Simulation summary

NiFe (space group P4mm), started as Cmm2 by optB88-vdW (remark: doubtful: it includes the strain energy of another functional's geometry) => formation energy from the elements -0.02 eV atom⁻¹
cubic In₃Pd (space group Pm3̄m, #221) by PBEsol => formation energy from the elements -0.10 eV atom⁻¹
rhombohedral Al₄AgCoRu₂ (space group R3̄m, #166) by RPBE (remark: doubtful: it includes the strain energy of another functional's geometry) => formation energy from the elements -0.45 eV atom⁻¹
trigonal AuGa₃In₂Sb₆ (space group P3m1, #156) by PBE+D3(BJ) (remark: doubtful: it includes the strain energy of another functional's geometry) => formation energy from the elements 0.02 eV atom⁻¹
MgCuBi (space group P4/nmm) by PBE+D4 (remark: doubtful: the cell isn't fully relaxed) => formation energy from the elements -0.02 eV atom⁻¹
InAl6N5As2 (space group Imm2) by PET-MAD-S 1.6 (machine-learned potential) => formation energy from the elements -0.93 eV atom⁻¹
trigonal GaScLaN₃ (space group P3m1, #156) by PW91 (remark: doubtful: it includes the strain energy of another functional's geometry) => formation energy from the elements -1.17 eV atom⁻¹
orthorhombic Ni₂PtCo₃Fe₂ (space group Pmmm, #47) by rVV10 (remark: doubtful: it includes the strain energy of another functional's geometry) => formation energy from the elements -0.04 eV atom⁻¹
orthorhombic BiCuAg₂ (space group Pmm2, #25) by SevenNet-l3i5 (machine-learned potential) => formation energy from the elements 0.12 eV atom⁻¹
hexagonal Mg₃Ge (space group P6₃/m, #176) by PET-OMat-S (machine-learned potential) => formation energy from the elements -0.07 eV atom⁻¹
tetragonal WSnO₅ (space group I4mm, #107) by PBEsol => formation energy from the elements -1.74 eV atom⁻¹
rhombohedral VTi₃C₂N₂ (space group R3̄m, #166) by r2SCAN (remark: doubtful: it includes the strain energy of another functional's geometry) => formation energy from the elements -1.40 eV atom⁻¹
monoclinic In₂B₂N₃P (space group Cm, #8) by PBE => formation energy from the elements 0.07 eV atom⁻¹
hexagonal PbAuNd (space group P6₃/mmc, #194) by SevenNet-0 (machine-learned potential) => formation energy from the elements -0.59 eV atom⁻¹
hexagonal Ru₃ThSi₂ (space group P6/mmm, #191) by PET-OMat-S (machine-learned potential) => formation energy from the elements -0.73 eV atom⁻¹
trigonal ordered ZnS₀.₇₅Se₀.₂₅ (space group P3m1, #156) by r2SCAN => formation energy from the elements -0.94 eV atom⁻¹
orthorhombic Ni₂W₂CS (space group Pmn2₁, #31) by SevenNet-0 (machine-learned potential) => formation energy from the elements 0.12 eV atom⁻¹
cubic Al₅CuSe₈ (space group F4̄3m, #216) by LDA => formation energy from the elements -0.80 eV atom⁻¹
trigonal Al₂Ga₃InSb₆ (space group P3m1, #156) by SCAN (remark: doubtful: it includes the strain energy of another functional's geometry) => formation energy from the elements -0.18 eV atom⁻¹
hexagonal WRuCN (space group P6̄m2, #187) by PBE (remark: doubtful: it includes the strain energy of another functional's geometry) => formation energy from the elements 0.35 eV atom⁻¹
monoclinic PdCo₂Fe (space group C2/m, #12) by PBEsol => formation energy from the elements 0.16 eV atom⁻¹
KNa2SbI6 (space group P4/m) by PBE => formation energy from the elements -0.92 eV atom⁻¹
tetragonal NbBaO₂S (space group P4/mmm, #123) by PBE (remark: doubtful: it includes the strain energy of another functional's geometry) => formation energy from the elements -2.21 eV atom⁻¹
orthorhombic TiSnBa₂O₆ (space group Amm2, #38) by r2SCAN => formation energy from the elements -2.95 eV atom⁻¹